Ca1 Hf1 O6 Pb1 Sn1 in F-43m, No. 216
functional: MACE-MPA-0+D3(BJ) (machine-learned potential)
remark: without LO-TO splitting
top optical phonon: 825 cm-1

Co1 Fe4 Ni2 Pt1 in P4/mmm, No. 123
functional: MACE-MPA-0 (machine-learned potential)
lowest optical phonon at the zone centre (negative if imaginary): -87.25 cm⁻¹

Bi2 F8 In1 Tl1 in Cm, No. 8, +1% uniaxial strain parallel to [100]
functional: PBE
lattice constant a: 8.139 Å
lattice constant b: 8.151 Å
lattice constant c: 8.118 Å
density: 5.483 g/cm³
mean distance to the nearest neighbour: 2.305 Å
shortest distance from F to its first shell of neighbours: 2.172 Å

ordered Cd0.75Zn0.25 in Pm-3m, No. 221
functional: PBE
remark: doubtful
mean Fermi velocity: 14.69 10⁵ m/s